Ba2CaBi2 (Cmc21) / r²SCAN+rVV10 / formation energy per atom -1.15 eV/atom
InCd₂Ag₃ (#164) / DFT (r2SCAN) / magnetization M 0.00 μB per atom